Simulation summary

Task: estimate the PBE+SOC result for LiI (P63mc) (+3% shear strain between [11-20] and [0001]).
Answer: energy relative to the unstrained cell 0.351 meV/atom and shear stress 0.111 GPa

Q: What does LAK give for GaBAs2 (No. 160) ((0001) biaxial strain, ε = -0.75%)?
A: The energy relative to the unstrained cell is 1.393 meV/atom and the mean in-plane stress, positive in tension is -1.606 GPa.